Calculated properties

Calculations on C on Al's site next to Ge on Al's site in alpha-Al2O3 in R-3c (in its lowest form at each charge) with HSE06 (remark: the supercell may bias an open shell's anisotropy; a charge isn't stable at this strain; not checked against measurements) yield an E_form(ε_biax = +2%) − E_form(ε_biax = 0), (001) plane, q = +1, E_F = E_V of 376 meV.
Calculations on Hᵢ-Al_Si in sinoite (Si₂N₂O) (ground-state structure at each charge state q) with HSE06 (remark: the pair may not be bound; it may have changed its form; not checked against measurements) yield an E_form(ε_biax = +2%) − E_form(ε_biax = 0), (001) plane, q = -2, E_F = E_V of -342 meV.
Calculations on Y_Al-B_Al in AlN (ground-state structure at each charge state q) with HSE06 (remark: a charge isn't stable at this strain; not checked against measurements) yield an E_form(ε_biax = +2%) − E_form(ε_biax = 0), (001) plane, q = -1, E_F = E_V of -829 meV.